Calculations on F⁻-induced Si–O bond scission in the SiO2 model cluster Si(OSiH3)(OH)2-OSiH3 in water (no further explicit waters, etchant at 1 mol/L, associative path) with DLPNO-CCSD(T)/CBS//B3LYP-D4 plus ωB97M-V/SMD solvation (remark: this method missed its lab check; the change with temperature is unreliable; with so few waters the barrier may be far off) yield a common logarithm of the transition-state theory (TST) rate per bond per second in 1 molar etchant at 80 °C of 6.4.